Calculated properties

Formula & Case & Theory & Remark & Log10 of the reaction probability per collision from the gas (300 °C, if the layer doesn't block it) \\
\hline
reaction chd* → cyclo[CH2CHCHCHCHCH]* + H* on Ru(0001) precovered with 1.3 dmbd per nm² & 1.59 nm² cell, chd: 1,3-cyclohexadiene, dmbd: 2,3-dimethylbutadiene & harmonic transition-state theory on rev-vdW-DF2 & this method missed its lab check on clean surfaces' barriers; any barrier to entering the layer is left out; may be too fast, as any rise to the separated fragments isn't counted & 0.0 \\
reaction Rh(C2H4)2(acac)* → Rh(C2H4)(acac)* + C2H4* on Rh(111) precovered with 5.7 NH per nm² & 1.57 nm² cell, acac: acetylacetonate & harmonic transition-state theory on optB88-vdW//rev-vdW-DF2 & the same calculation in rev-vdW-DF2 missed its lab check on clean surfaces' barriers; the barrier may be far too high, as the path may not begin at the reactant's lowest pose; any barrier to entering the layer is left out; DFT didn't follow the whole path; may be too fast, as any rise to the separated fragments isn't counted & -5.3 \\
decomposition of surface-bound MoO$_{2}$F$_{2}$ to surface-bound MoO$_{2}$F and F on Mo(110) already carrying 10.7 F adatoms per nm² & slab area 1.12 × 10⁻¹⁴ cm² per cell & harmonic transition-state theory on r²SCAN+rVV10//rev-vdW-DF2 & the same calculation in rev-vdW-DF2 missed its lab check on clean surfaces' barriers; the layer has a lower arrangement that the search missed; the saddle has no imaginary mode on a rigid slab; the layer rearranges into a higher form than its reference, and a lower one may exist; an earlier saddle may be higher; may be too fast, as any rise to the separated fragments isn't counted & 0.0 \\
O$_{2}$_ad → 2 O_ad on Ir(111) with a preadsorbed Cl layer of 7.8 atoms nm⁻² & slab area 1.03 × 10⁻¹⁴ cm² per cell & harmonic transition-state theory on RPBE//rev-vdW-DF2 & the layer rearranges into a higher form than its reference, and a lower one may exist; the search may have missed a lower arrangement of the layer; any barrier to entering the layer is left out & -6.2 \\